DFT results

Calculations on MgRuGa (Pmmm) (+0.8% isotropic strain within the (100) plane) with optB88-vdW yield a density of states within about 0.2 eV of the Fermi level of 0.607 states/eV per atom, a mean Fermi velocity of 4.435 10⁵ m/s, an energy relative to the unstrained cell of 0.963 meV/atom and a mean in-plane stress, positive in tension of 1.050 GPa.

With rVV10, we obtain for PtNbSe4 (P2/m) a density of states within about 0.2 eV of the Fermi level of 0.620 states/eV per atom, a shear modulus (Hill average) of 15.02 GPa, a Young's modulus (Hill average) of 40.06 GPa and a Poisson's ratio (Hill average) of 0.334.

Calculations on Eu3InO (Pm-3m) with HSE yield a density of states within about 0.2 eV of the Fermi level of 0.443 states/eV per atom, a spin polarisation near the Fermi level of -79.40 % and a largest spin moment on one atom of 6.907 μB.

With TM, we obtain for NiCuTe (F-43m) a density of states within about 0.2 eV of the Fermi level of 0.493 states/eV per atom and a mean Fermi velocity of 6.283 10⁵ m/s.

With HSE, we obtain for Sc4P3S (Cmmm) a density of states within about 0.2 eV of the Fermi level of 0.192 states/eV per atom, a shear modulus (Hill average) of 75.41 GPa, a Young's modulus (Hill average) of 182.8 GPa, a Poisson's ratio (Hill average) of 0.212, a longitudinal speed of sound in a polycrystal of 7.739 km/s and a transverse speed of sound in a polycrystal of 4.677 km/s.

With vdW-DF2, we obtain for RhCu2 (I4/mmm) a density of states within about 0.2 eV of the Fermi level of 1.221 states/eV per atom and a mean Fermi velocity of 2.901 10⁵ m/s.

Calculations on Cu2ZnSnSeTe3 (Cm) (+3% isotropic strain within the (001) plane) with GGA-PBEsol yield a density of states within about 0.2 eV of the Fermi level of 0.100 states/eV per atom, an energy relative to the unstrained cell of 8.785 meV/atom and a mean in-plane stress, positive in tension of 1.707 GPa.

With vdW-DF3-opt1, we obtain for TaNb2Mo (Immm) a density of states within about 0.2 eV of the Fermi level of 0.920 states/eV per atom and a mean Fermi velocity of 4.940 10⁵ m/s.

Calculations on LiNi2P2 (I4/mmm) with GGA-PBEsol yield a density of states within about 0.2 eV of the Fermi level of 0.500 states/eV per atom, a shear modulus (Hill average) of 46.59 GPa, a Young's modulus (Hill average) of 125.3 GPa, an elastic constant C11 of 214.9 GPa, an elastic constant C12 of 63.05 GPa and an elastic constant C13 of 102.5 GPa.

With PBEsol+SOC, we obtain for SrCr2Sb2 (P-3m1) a density of states within about 0.2 eV of the Fermi level of 0.389 states/eV per atom, a largest spin moment on one atom of 3.606 μB and a largest orbital moment on one atom, in size of 0.003 μB.

With r2SCAN+SOC, we obtain for ZrVC (Cmmm) (on the lattice of TiVC) a density of states within about 0.2 eV of the Fermi level of 0.488 states/eV per atom.

Calculations on Ni5SiAs (P4/mmm) with PBEsol+SOC yield a density of states within about 0.2 eV of the Fermi level of 0.556 states/eV per atom.

With HISS, we obtain for Ti2Se (P63/mmc) (with the lattice vectors of Ti2S) a density of states within about 0.2 eV of the Fermi level of 0.340 states/eV per atom.

Calculations on W3Mo5 (Im-3m) with r²SCAN yield a density of states within about 0.2 eV of the Fermi level of 0.501 states/eV per atom.

Calculations on AlIn3Se4 (Pm-3m) with HSE yield a density of states within about 0.2 eV of the Fermi level of 0.394 states/eV per atom.

Calculations on D022-Mn3Ga (I4/mmm) (+1% uniaxial strain along [001]) with WC yield a density of states within about 0.2 eV of the Fermi level of 0.756 states/eV per atom, a mean Fermi velocity of 2.910 10⁵ m/s, a spin polarisation near the Fermi level of -56.59 % and a largest spin moment on one atom of 3.008 μB. When unstrained Mn3Ga (D0_22, I4/mmm) is measured, the ordered moment is 3.29 μB (for Mn, 2b site, total magnitude, tilted 21 deg from c-axis, neutron diffraction).

Calculations on Ca2Al3 (Fdd2) with optB88-vdW yield a density of states within about 0.2 eV of the Fermi level of 0.478 states/eV per atom.

Calculations on HfPd3Zn2 (P4/mmm) (with the lattice vectors of NbPd3Zn2) with GAM yield a density of states within about 0.2 eV of the Fermi level of 0.447 states/eV per atom.

Calculations on Hf3TaC2N2 (Cmmm) (with the lattice vectors of Hf3ZrC2N2) with GGA-PBEsol yield a density of states within about 0.2 eV of the Fermi level of 0.284 states/eV per atom.

Calculations on NbS2 (R-3m) (under 0.5 GPa) with r2SCAN+rVV10 yield a density of states within about 0.2 eV of the Fermi level of 0.611 states/eV per atom and a mean Fermi velocity of 4.409 10⁵ m/s.

Calculations on MgCdPd3Si (R3m) (+1.6% strain along [1-100], no Poisson relaxation) with r2SCAN+rVV10 yield a density of states within about 0.2 eV of the Fermi level of 0.203 states/eV per atom.

With v2-sregTM, we obtain for PtCoO2 (R-3m) (+2.4% isotropic strain within the (0001) plane) (remark: doubtful: the average over energy may be far from the value at the Fermi level itself, and can even change the other way) a density of states within about 0.2 eV of the Fermi level of 0.109 states/eV per atom.

With AM05, we obtain for Co3Al2Ge2 (Immm) ((100) biaxial strain, ε∥ = +1%, ε⊥ = 0) a density of states within about 0.2 eV of the Fermi level of 0.484 states/eV per atom.

Calculations on BaHfBi2 (R-3m) (-1% isotropic strain within the (0001) plane) with r2SCAN+SOC yield a density of states within about 0.2 eV of the Fermi level of 0.227 states/eV per atom, a mean Fermi velocity of 5.690 10⁵ m/s, an energy relative to the unstrained cell of 1.601 meV/atom and a mean in-plane stress, positive in tension of -0.738 GPa.